First-principles data

1. orthorhombic MgBeSnPbP4 (Ama2): PET-OMAD-S+D3(BJ) (machine-learned potential) bulk modulus 65 GPa
2. tetragonal AgPbTeF (P4/nmm): r2SCAN meta-GGA bulk modulus 56 GPa
3. monoclinic IrRhPt4Al8 (P2/m): DFT (PBEsol) bulk modulus 178 GPa
4. MoRh3Al2 (P4/mmm): HSE06 hybrid DFT bulk modulus 248 GPa